{"compound": "IrSbSe4", "space_group": "C2/m", "method": "r2SCAN+rVV10", "constant-volume specific heat capacity at 298 K [J/(g K)]": 0.225}
{"compound": "lithium hexafluoroaurate", "space_group": "R-3", "method": "DFT-r2SCAN", "constant-volume specific heat capacity at 298 K [J/(g K)]": 0.506}
{"compound": "Co₂(AsO₄)Cl", "space_group": "P2₁/m", "method": "r2SCAN+U", "constant-volume specific heat capacity at 298 K [J/(g K)]": 0.532}
{"compound": "LiScSe₂", "space_group": "R-3m", "method": "DFT-r2SCAN", "constant-volume specific heat capacity at 298 K [J/(g K)]": 0.448}
{"compound": "YBiTe₃", "space_group": "R3m", "method": "r2SCAN+rVV10", "constant-volume specific heat capacity at 298 K [J/(g K)]": 0.179}
{"compound": "SrZrSi₂O₇", "space_group": "C2", "method": "DFT-r2SCAN", "constant-volume specific heat capacity at 298 K [J/(g K)]": 0.538}
{"compound": "Pb(OH)Br", "space_group": "Pnma", "method": "DFT-r2SCAN", "constant-volume specific heat capacity at 298 K [J/(g K)]": 0.259}
{"compound": "indium(III) telluride", "space_group": "Imm2", "method": "r2SCAN+rVV10", "constant-volume specific heat capacity at 298 K [J/(g K)]": 0.198}